Simulation summary

Bi₃S₁₈SbSi₆ (P3) by GGA-PBEsol -> calculated VBM–CBM gap 1.81 eV
BaO₈RuV₂ (P3̄m1) by r2SCAN+D3(BJ)-ATM -> calculated VBM–CBM gap 0.00 eV
Ge₆NbTi₂ (C222), (001) slab, thickness t = 13.5 Å by HSEsol -> calculated VBM–CBM gap 0.00 eV
CdGaSbSe (R3m), (11-20) surface, 15.1 Å film by HSE -> calculated VBM–CBM gap 1.48 eV
CdSn3Se4 (P4/mmm), (110) surface, 14.7 Å film by r2SCAN+SOC -> calculated VBM–CBM gap 0.00 eV
Bi₄Sc₅Te (I4/m) by HISS -> calculated VBM–CBM gap 0.00 eV
Pt₄Si₃Sr₂ (I4̄m2), (100) slab, thickness t = 4.1 Å by GGA-PBEsol -> calculated VBM–CBM gap 0.00 eV
Co₂Pt (C2/m) by BLYP -> calculated VBM–CBM gap 0.00 eV
IrW (P4/mmm), (110) slab, thickness t = 11.7 Å by r2SCAN+SOC -> calculated VBM–CBM gap 0.00 eV
GeNiRu₂Si₂ (P4/mmm), (110) slab, thickness t = 6.3 Å by vdW-DF2 -> calculated VBM–CBM gap 0.00 eV
PtTa (Pmma), (110) slab, thickness t = 9.5 Å by HSE -> calculated VBM–CBM gap 0.00 eV; vs expt.: bulk PtTa (phase not stated): band gap 0 eV (a metal, no gap)
AgCuLa₂ (P4/mmm), (110) slab, thickness t = 7.9 Å by HISS -> calculated VBM–CBM gap 0.00 eV